Computed values

Within HSE06, IrCo2AlGa2 (space group I4mm) (remark: doubtful) is found to have an energy of mixing from IrCo2Al3 and IrCo2Ga3 in the P4/mmm structure of 3.698 meV/atom.